Computed values

[DFT (r2SCAN)] theta-TaN: density of states within about 0.2 eV of the Fermi level = 0.028 states/eV per atom
[optB88-vdW] intermetallic NiAg2Cu4 (I4mm), -4.5% biaxial (001) strain at constant perpendicular cell length: density of states within about 0.2 eV of the Fermi level = 0.324 states/eV per atom
[DFT (r2SCAN)] N1 Na2 P1 Pb1 (P4/mmm): density of states within about 0.2 eV of the Fermi level = 0.956 states/eV per atom
[DFT (LDA)] intermetallic Mn2FeCo (Pmm2) (remark: doubtful): density of states within about 0.2 eV of the Fermi level = 1.158 states/eV per atom, mean Fermi velocity = 2.736 10⁵ m/s
[r²SCAN+rVV10] titanium tungsten telluride TiWTe4 (P-6m2) (remark: doubtful: the k-mesh, or the interpolation on it, may be too coarse): density of states within about 0.2 eV of the Fermi level = 0.236 states/eV per atom
[DFT (PBEsol)] YMnC (P4/nmm): density of states within about 0.2 eV of the Fermi level = 0.913 states/eV per atom, shear modulus (Hill average) = 51.44 GPa, Young's modulus (Hill average) = 133.5 GPa, elastic constant C11 = 229.5 GPa, elastic constant C12 = 88.03 GPa, elastic constant C13 = 64.80 GPa
[AM05] In (Fm-3m): density of states within about 0.2 eV of the Fermi level = 0.453 states/eV per atom, mean Fermi velocity = 14.65 10⁵ m/s
[PBE+D3(BJ)] cesium mercury arsenide CsHg4As3 (P4/mmm): density of states within about 0.2 eV of the Fermi level = 0.338 states/eV per atom
[LDA (VWN)] CsCl-type RuV: density of states within about 0.2 eV of the Fermi level = 1.649 states/eV per atom, mean Fermi velocity = 2.904 10⁵ m/s
[DFT (LDA)] intermetallic MoAg (Cmmm), under uniaxial strain of +2% in the [001] direction, other dimensions fixed: density of states within about 0.2 eV of the Fermi level = 0.684 states/eV per atom, mean Fermi velocity = 5.538 10⁵ m/s
[DFT (PBE)] tetragonal WSi2 (I4/mmm), under uniaxial strain of +2% in the [001] direction, other dimensions fixed: density of states within about 0.2 eV of the Fermi level = 0.104 states/eV per atom
[rev-vdW-DF2] intermetallic Sn2Pd (I4/mmm): density of states within about 0.2 eV of the Fermi level = 0.507 states/eV per atom, mean Fermi velocity = 8.293 10⁵ m/s